Computed values

With r²SCAN, we obtain for holmium orthophosphate (HoPO4) (I4_1/amd) a m_e* of 1.50 mₑ. With HSE, we obtain for Cs2HgMnBr6 (Fm-3m) a calculated minimum direct band gap of 0.86 eV and a calculated E_g (with SOC) of 0.84 eV.